DFT results

Q: What does PBE give for an isolated sheet of CrOCl in Pmmn (1 layer)?
A: The electron band mass is 1.03 m_0.

Task: estimate the PBE result for CsKPdBr₄ in Pmmm.
Answer: arithmetic mean of the Voigt and Reuss shear moduli 4.67 GPa, modulus of elasticity (Hill average) 11.97 GPa, largest normal-mode wavenumber at the simulation cell's Brillouin-zone center 237.3 1/cm and energy of mixing ΔE_mix (reference states: K₂PdBr₄ and Cs₂PdBr₄, both in space group P4/mmm) 4.469 meV per atom